DFT results

crystal; symmetry; case; theory; remark; result
In4Sb3Se; No. 25; constrained to the Sc4Sb3Se lattice; DFT (r2SCAN); -; "mean nearest-neighbor separation 2.899 Å; avg. NN distance at the In site (6 neighbors) 2.919 Å"
Zr2WAg; P4/mmm; -; N12; without LO-TO splitting; highest Γ-point phonon frequency 220 1/cm
magnesium tetraboride; No. 62; +1.2% (001) biaxial strain; hybrid DFT (HSE06); -; "longest Mg bond length in the first coordination shell 2.468 Å; lattice strain Δd/d_0 of the (001) planes -0.853 %"
niobium dioxide; No. 141; +3% (001) biaxial strain; DFT (LDA); -; density of states N(E) averaged over approximately E_F ± 0.2 eV 0.325 states/eV per atom
CdBAsO5; No. 152; -; DFT (PBEsol); -; mean atomic volume 11.2 Å3/atom
VW2Si6; No. 71; ε_[100] = +1.6%, uniaxial; vdW-DF; -; density of states N(E) averaged over approximately E_F ± 0.2 eV 0.296 states/eV per atom
ScTa2Ga4; No. 139; -1.5% (001) biaxial strain; DFT (r2SCAN); -; "lattice parameter along the a axis 6.501 Å; lattice parameter c 5.543 Å; density 9.722 g cm⁻³; mean nearest-neighbor separation 2.647 Å; d_min(Ga–first shell) 2.575 Å; longest Ga bond length in the first coordination shell 2.931 Å"
W3GeSi5; No. 107; -; SevenNet-l3i5 (machine-learned potential); -; minimum optical phonon frequency ω_min at the Γ point (imaginary modes negative) 81.53 1/cm